| Compound | Space group | Theory | Mean electron mass [m_e] |
|---|---|---|---|
| C13H9BrO | P-1 | r2SCAN+rVV10 | 22.00 |
| C11H11NO5Zn | P2_1 | r2SCAN+rVV10 | 19.00 |
| K2PrBr5 | Pnma | r2SCAN+rVV10 | 2.60 |
| MnPtF6 | R-3 | r2SCAN+U | 7.50 |